Calculations on cubic Cs2GeH6 (Fm-3m) with PBEsol yield an elastic constant C44 of 9.93 GPa, a Poisson's ratio (Hill average) of 0.280, a longitudinal speed of sound in a polycrystal of 2.826 km/s, a transverse speed of sound in a polycrystal of 1.563 km/s and an elastic Debye temperature of 203.2 K.